Simulation summary

DFT-LDA run on NbWSe4 (space group P-6m2), Bi substituting for W, 1 in 4 finished: electronic DOS in a window of about ±0.4 eV centered on the Fermi energy = 0.550 states/eV per atom
DFT-LDA run on Mo₃Re (space group P4/mmm) finished: stiffness matrix element C33 = 517.0 GPa, stiffness matrix element C44 = 131.0 GPa, Poisson's ratio (Hill) = 0.316
RPBE run on CoAg, (112̄0) surface slab, thickness of about 8 Å, with substitution of the outermost Ag by Al finished: computed bandgap = 0.00 eV
HSE06 hybrid DFT run on In3P2As (space group I-4m2), neutral P interstitial, 30-atom cell finished: computed max. energy gap near E_F = 0.827 eV, computed occupied-unoccupied gap = 0.827 eV, net μ_spin per cell = 1 Bohr magnetons, largest atomic spin magnetic moment = 0.173 Bohr magnetons
rev-vdW-DF2 run on 2H-WTe₂ finished: ΔE_f = -0.05 eV/atom; vs lab value: WTe2 (Pmn21): formation enthalpy -38 kJ/mol (single crystal, 298.15 K, fluorine combustion calorimetry)
PBE+D3 run on BiSbSeTe2 (space group R3m), sheet, 1 layer (remark: doubtful) finished: EA = 4.33 eV
MS2 run on β-WSi₂, (0001) face, 8.8 Å thick (remark: doubtful: it includes the strain energy of another functional's geometry) finished: surface energy γ = 2.25 J/m²
r2SCAN+D3(BJ) run on Sb2STe2 (space group C2/m), Bi substituting for Te (2-fold site), 8.33% Bi finished: a-axis length = 15.28 Å, b = 4.150 Å, unit cell dimension c = 9.541 Å, average distance from the impurity site to the 2 nearest atoms = 2.995 Å, ΔV/V (per-atom volumes) = -1.304 %